Computed values

| Compound | Symmetry | Case | Functional | Remark | Result |
|---|---|---|---|---|---|
| HCOOH* → CHOH* + O* on Cp-precovered Mo(110) (2.3 Cp/nm²) | - | 1.75 nm² cell | harmonic transition-state theory on RPBE//rev-vdW-DF2 | the barrier may be too high, as the path starts above the reactants' lowest state | log10 k_fwd (s⁻¹) at 200 °C 9.5; log10 k_fwd (s⁻¹) at 300 °C 10.1; log10 k_fwd (s⁻¹) at 400 °C 10.6 |
| a-SiO₂, 1.4 free OH per square nanometre | - | reaction Si(Me2amd)2* + H(Me2amd)(g) → Si(Me2amd)3* + H* (on O) (Me2amd = N,N'-dimethylacetamidinate) at a top Si atom (originally bonded to 4 O), 1.45 nm² cell | ωB97M-V//r²SCAN+rVV10 | not checked against measurements; a state may be metastable; another Si also takes a fifth neighbour, which the equation doesn't show; one patch of a glass that a learned potential made; the site is in a strained three-membered ring; the surface is metastable, as it has a lower form | reaction energy of the ligand's uptake 0.08 eV |
| gas-phase ligand exchange between WF₆ and Ga(CH₃)₃ to form W(CH₃)F₅ and Ga(CH₃)₂F | - | - | PBE0-D3(BJ)//ωB97X-D3(BJ) (ωB97X-V for some structures) | not checked against measurements | ΔH‡ (298 K, singlet path, vs. separated reactants) 53.3 kJ mol⁻¹ |
| hydroxylated monoclinic-phase HfO₂(-111) at 2.3 terminal plus 2.3 bridging OH per nm² | - | reaction O-H* + O-Mg(OH)* → (O)2Mg* + H2O (condensation; following O-H* + MgCp2 → O-Mg(C5H5)* + CpH and then O-Mg(C5H5)* + H2O → O-Mg(OH)* + CpH; the grafted Mg is bonded to two O and one OH of the surface), 1.31 nm² cell | r²SCAN+rVV10 | not checked against measurements | energy of the separated products relative to the initial state 2.76 eV; E_adsorbed products − E_reactants, before desorption 1.43 eV; energy required to desorb the gaseous product 1.32 eV |
| hydroxylated (0001) surface of hexagonal La₂O₃ with 10.0 OH groups per nm² | - | reaction O-H* + O-Ta(NtBu)(NEt2)2* → (O)2Ta(NtBu)(NEt2)* + HNEt2 (later ligand exchange; following O-H* + Ta(NtBu)(NEt2)3 → O-Ta(NtBu)(NEt2)2* + HNEt2; the grafted Ta is bonded to one O and one OH of the surface), 1.20 nm² cell | rev-vdW-DF2//r²SCAN+rVV10 | r2SCAN+rVV10 missed its lab check on barriers; may be largely strain; other bonds change too | activation barrier 0.39 eV; reverse barrier from the adsorbed products 0.25 eV |
| reaction Rh(hfac)(CO)2* → Rh(CF3C(O)CC(CF3)O)(CO)2* + H* on Rh(211) precovered with 10.1 H per nm² | - | 1.78 nm² cell, hfac: hexafluoroacetylacetonate | harmonic transition-state theory on RPBE//rev-vdW-DF2 | the barrier may be far too high, as the path may not begin at the reactant's lowest pose; may be too fast, as any rise to the separated fragments isn't counted | log10 of the reactive sticking coefficient at 300 °C, neglecting site blocking by the layer -14.9 |
| ruthenium | P63/mmc, no. 194 | interstitial carbon paired with off-centre substitutional chlorine on the ruthenium site, 96-site supercell, C–Cl distance 3.51 Å, no shared host neighbors, C coordinated by 6 Ru and Cl by 3 Ru | DFT-r2SCAN | not checked against measurements; may include binding to the vacancy beside Cl; the interaction reaches far, so further shells and periodic images may matter | pair binding energy (positive when binding is favorable) 0.258 eV |
| alpha-alumina | R-3c | substitutional sodium impurity at the aluminum site (NaAl), charge +1, spin 3/2, about C3 symmetry, nucleus: O with 3 Al at 1.86 to 1.96 Å and 1 Na at 2.12 Å, with the most spin, mean of 3 alike | r²SCAN on HSE06 geometries | the ground state is unsure; in a test radical the isotropic part was over 25% off the all-electron value | isotropic part of the ¹⁷O hyperfine tensor -26.1 MHz; axial component of the ¹⁷O hyperfine tensor, (A∥ − A_iso)/2 -30.4 MHz |
| rutile GeO2 | P42/mnm | As on Ge's site next to a vacancy of O, charge -1, atom: As with 5 O at 1.94 to 2.01 Å, part of the defect | HSE06 ΔSCF on r²SCAN geometries | such values missed their lab check | As 3d XPS chemical shift vs. As on the Ge site (q = +1) -2.51 eV |
| In-Ga-Zn oxide (amorphous, 2:1:3 metal atomic ratio) | - | hydroxyl's O at interstitial H (charge +1) | r²SCAN with half a core hole | such values missed their lab check; a learned potential made the glass; some sites include a lasting rearrangement of the glass | O K-edge XANES onset energy shift with respect to the same atom in the defect-free host, 29-site average 1.98 eV; O K-edge absorption onset shift relative to the same atom without the defect, minimum over 29 sites 1.07 eV; O K-edge XANES onset shift vs. the same atom without the defect (max of 29 sites) 2.87 eV; SD (1σ) of the shift in O K-edge XANES onset energy over 29 sites 0.38 eV; mean shift of the O K-edge absorption onset for the 8 sites coordinated by 2 In and 1 Zn, relative to the same atom in the defect-free structure 1.90 eV; edge-onset shift of the O K-edge X-ray absorption, same atom with versus without the defect, mean over 3 sites bonded to 3 In 2.18 eV |
| amorphous Ga-Zn-O with Ga:Zn = 1:1 | - | Ga atom (bonded to 4 O at 1.81 to 1.88 Å) (the lower in coupling of 2 such), defect-free, quenched sample 5 | HSE06 on r²SCAN geometries | such values missed their lab check; a learned potential made the glass | ⁷¹Ga quadrupolar coupling constant C_Q -9.6 MHz |
| Si(100)-(2×1):Cl with one Cl on each dimer atom | - | etch step (*O)2(*SiCl)SiCl + Cl(g) → (*O)(*SiCl)SiCl2 + *O• (Cl• breaking the Si-O back bond, from the Si side; O inserted in two of its back bonds), 1.18 nm² cell | HSE06-D3(BJ)//r²SCAN+rVV10 | this method missed its lab check on barriers; a lower path may exist; any barrier to the etchant's arrival is left out; its electronic state is in doubt; other bonds change too; semilocal DFT tends to lower or remove radicals' barriers; the saddle covers only a later part of the step; without the halogen atom's spin-orbit coupling | transition state energy with respect to the separated reactants -0.55 eV |
| Ge(111), with one H on each top Ge atom | - | etch step (*Ge)2GeI2 → the surface without it + GeI2(g) (GeI2 leaving; once the site has reacted with 1 HI), 1.25 nm² cell | r²SCAN+rVV10 | this method missed its lab check on desorption; the product is barely a minimum | energy change on desorption of the gaseous product 0.61 eV |
| wurtzite AlN | P63mc | Ga on Al's site next to a vacancy of Al, charge 0, spin 3/2, about Cs symmetry, nucleus: Al with 4 N at 1.86 to 1.89 Å, 3.76 Å from the atom with the most spin, mean of 2 alike | PBEsol on HSE06 geometries | - | ²⁷Al nuclear quadrupole coupling constant (NQCC) -2.79 MHz; spin density integrated over the atom's Voronoi cell 0.003 electrons |
| amorphous InGaZnO₄ with a low mass density of 5.24 g cm⁻³ | - | O atom (neighbours Ga at 1.92 Å (which has 4 O), In at 2.16 Å (4 O), In at 2.37 Å (6 O), Zn at 2.37 Å (4 O); 2.19 Å from the defect) at an O vacancy (charge +2; the missing O was bonded to 1 In and 2 Ga; nearest metals Ga at 1.9 Å, Ga at 2.0 Å, In at 2.6 Å, In at 3.0 Å and Zn at 3.5 Å), 1 eV broadening, energy scale calibrated to ZnO's measured peak | LAK with a full core hole on r²SCAN geometries | not checked against measurements; a learned potential made the glass | X-ray absorption cross-section σ at O K-edge peak 1 of 2 1.17 Mb; O K-edge XANES peak height (absolute cross section, 2nd of 2 peaks) 0.51 Mb |
| H_i near the interface between amorphous SiO₂ and β-Ga₂O₃(010) | - | 0.0 Å into the β-Ga2O3 from interface 2, bonded to 1 O at charge +1, bonded to 1 Ga at charge -1 | DFT-HSE06 | one site in one model | net spin magnetic moment in charge state -1 0.00 μB; d(H–Ga), shortest bond of the H atom, q = -1 1.535 Å; intrinsic atomic orbital charge, H atom, q = -1 -0.12 e |
| HZO | Pc | substitutional platinum impurity at the hafnium site (PtHf), polar orthorhombic phase, Hf and Zr in alternate (001) planes, charge -3, spin 1/2, about C1 symmetry, nucleus: Pt with 3 O at 2.00 to 2.26 Å, 1 Zr at 2.77 Å and 1 Hf at 2.94 Å, part of the defect and with the most spin | DD-PBE0 on HSE06 geometries | transition-metal guests' couplings missed their lab check; this charge is never the stable one; much of the isotropic part may be the PAW potential's error; the orbital term is left out, and may be large | isotropic ¹⁹⁵Pt hyperfine coupling constant A_iso 3314 MHz |
| monoclinic ZrO₂(010) sandwiched between TiN(001) electrodes with an excess of 5.5 O atoms/nm² | - | Ti atom (bonded to 5 N at 1.93 to 2.16 Å and 1 F at 2.45 Å; bonded to the added F; 2.2 Å into the electrode from the electrode's outer plane) at interstitial F (2.4 Å into the electrode from the electrode's outer plane) in a stack | r²SCAN ΔSCF | atoms' shifts narrowly missed their lab check; one small model of the interface; includes a wider rearrangement of the stack; atoms move off their sites | Ti 2p core-level shift (CLS) referenced to the same atom in the defect-free cell -0.22 eV |
| orthorhombic dimolybdenum carbide | Pbcn | ζ-Fe2N-type structure, axes a < c < b, in shear on (010) along [100], other stresses relaxed | DFT-PBEsol | not checked against measurements; in r2SCAN an instability sets in before the peak | shear strain (engineering) at peak stress 24.5 % |
| pristine wurtzite ZnO(10-10) | - | O atom (in CHO2; bonded to C, and to Zn of the surface; one of 2 alike) of reacted HCOOH (split into CHO2 (on Zn) and H (on O)), coverage 0.75 per nm² | PBEsol ΔSCF on r²SCAN+rVV10 geometries | other products may be lower | O 1s binding energy (referenced to the vacuum level of the adsorbate-free surface, calibrated to one measured line) 537.37 eV; O 1s binding energy shift relative to the substrate peak 1.76 eV |
| amorphous Ga-Zn-O with Ga:Zn = 5:1 | - | Ga atom (bonded to 4 O; 3.05 Å from the defect) at two interstitial H from a split H2 (charge 0; as one H on metal and a hydroxyl; the metals nearest to either H are Ga at 1.6 Å, Ga at 2.4 Å, Ga at 2.5 Å, Zn at 2.8 Å and Ga at 3.0 Å) | DFT-r2SCAN | such values missed their lab check; a learned potential made the glass | ⁷¹Ga quadrupolar coupling constant C_Q 13.7 MHz; η (EFG) 0.89 |
| H₃PO₄-mediated Si–N bond cleavage in the Si(NH₂)₂(OH)-NHSiH₃ cluster model of SiN_x in water | - | 1 further explicit water, etchant at 1 mol/L, an alternative to the lowest path found, associative path | ωB97M-V/C-PCM//B3LYP-D4 | this method missed its lab check; the vibrations don't confirm a saddle; ωB97M-V's Si-N barriers are far below those from measured etch rates | activation free energy at 25 °C (largest rise from the reactants or any earlier minimum) 36.9 kJ mol⁻¹ |
| luzonite Ga3AlAs4 | P-43m | Gd on Ga's site, an ordered alloy | DFT-r2SCAN | - | gadolinium Bader net charge at a total defect charge of 0 1.67 e |
| GaP | F-43m | recoiling P atom, bonded to 4 Ga, 144-atom cell at 0 K, kicked about 3° off [110], 33° from pointing at a bonded neighbour, on a line that passes 0.2 Å from the P atom 3.9 Å ahead, one trajectory after a recoil of 15.7 eV | PBEsol on r²SCAN geometries | not checked against measurements | trajectory's peak potential energy above that of the defect-free crystal 11.60 eV |
| P on Si's site with added H near the interface of pseudomorphic Si0.5Ge0.5 on Si(001) | - | 3.4 Å into the Si from interface 1 | DFT-HSE06 | one site in one model; not checked against measurements | energy required to remove the H atom to a free neutral atom at fixed defect charge +1 0.62 eV |
| clean (111)-oriented Cu₂O surface | - | Cl atom (bonded to Cu of the surface) of reacted SiH2Cl2 (split into ClH2Si (on Cu and O) and Cl (on Cu)), coverage 0.81 per nm² | PBEsol ΔSCF on r²SCAN+rVV10 geometries | not checked against measurements; another termination may be more stable; the surface is metastable, as it has a lower form; includes a rearrangement of the slab; other products may be lower | Cl 2p3/2 binding energy shift relative to Cl bonded to Si in gas-phase SiH₂Cl₂ -3.02 eV |
| one F atom replacing one O atom in amorphous In-Ga-Zn oxide (In:Ga:Zn atomic ratio 1:1:2) | - | at an O site originally bonded to Ga at 1.79 Å, Ga at 1.85 Å, Zn at 1.94 Å, Fermi level at the conduction band minimum, against ½F2 and ½O2 | DD-PBE0 | a learned potential made the glass; not checked against measurements; one site in one model; it settled at another place or with other bonds | E_form, charge state +1 -0.14 eV |
| amorphous Ga-Zn-O with Ga:Zn = 2:1 | - | Ga atom (neighbours O at 1.80, 1.87, 1.88 and 1.88 Å; nearest metal Ga at 2.87 Å; 2.11 Å from the defect) at an O vacancy (charge +2; the missing O was bonded to 2 Ga and 2 Zn; nearest metals Ga at 2.1 Å, Zn at 2.2 Å, Ga at 2.4 Å, Ga at 3.5 Å and Zn at 3.5 Å) | HSE06 on r²SCAN geometries | such values missed their lab check; a learned potential made the glass; includes a lasting rearrangement of the glass | ⁷¹Ga quadrupolar coupling constant C_Q 29.8 MHz; η (EFG) 0.81 |
| reaction 2 AlH3(N(CH3)3)(g) + WO2Cl2(g) → W(s) + 2 AlCl(g) + 4/3 N(CH3)3(g) + 2 CO(g) + 6 H2(g) + 1/3 N2(g) | - | - | CCSD(T) with measured sublimation enthalpies | - | heat of reaction at 298 K (ΔH) 4.44 eV |
| In-Ga-Zn oxide (amorphous, 3:2:1 metal atomic ratio) | - | O atom (of those within 4 Å) whose 1s level changes most at an O vacancy (charge 0) | LAK with a full core hole on r²SCAN geometries | such values missed their lab check; a learned potential made the glass; some sites may ionize in a larger cell; some sites aren't minima in HSE06; some sites include a lasting rearrangement of the glass | mean shift of the O K-edge absorption onset for the 7 sites coordinated by 2 In and 1 Ga, relative to the same atom in the defect-free structure -0.25 eV; edge-onset shift of the O K-edge X-ray absorption, same atom with versus without the defect, mean over 3 sites bonded to 3 In -0.58 eV; mean change in the O K-edge absorption threshold of each atom on introducing the defect, over the 7 O atoms bonded to 1 In, 1 Ga and 1 Zn -0.19 eV; change in centroid energy of an atom's O K-edge absorption on introducing the defect, average of 32 sites 0.00 eV; O K-edge absorption centroid shift relative to the same atom without the defect, minimum over 32 sites -0.39 eV; highest value over 32 sites of the oxygen K-edge X-ray absorption centroid shift, referenced to the same atom without the defect 0.90 eV |
| VN | P-6m2 | Rh migration by the vacancy mechanism, on N's site, paired with a vacancy of N | DFT-r2SCAN | not checked against measurements; may not be converged with the cell's size; the host rearranges differently round the pair and the lone vacancy | solute–vacancy binding enthalpy at 0 K (positive when the pair is bound) 1.41 eV |
| bixbyite (Ia-3) In₂O₃ with a hydroxylated (111) face carrying bridging OH at an areal density of 3.4 nm⁻² | - | C atom (in C4H10Ga; bonded to 2 H, C and Ga; C-C 1.53 Å, C-Ga 1.97 Å) of the adsorbed product of the step O-H* + GaEt3 → O-GaEt2* + C2H6, coverage 0.56 per nm² | HSE06 ΔSCF on r²SCAN+rVV10 geometries | its lab check passed, but had no case like this; the product may have lower forms | C 1s binding energy (referenced to the vacuum level of the adsorbate-free surface, calibrated to one measured line) 287.78 eV |